First-principles data

Ag3BiS2Te2 (C2) was studied in DFT (r2SCAN), where its mean density of states in a window of roughly ±0.2 eV centred on EF equals 0.531 states/eV per atom. MoCu3 (Pm-3m) (at the lattice parameters of MoZn3) was studied in DFT (PBEsol), where its mean density of states in a window of roughly ±0.2 eV centred on EF equals 1.725 states/eV per atom, its mean Fermi velocity ⟨vF⟩ equals 1.687 10⁵ m/s, its spin polarization near EF equals -49.58 % and its highest spin moment of any atom equals 0.945 μB.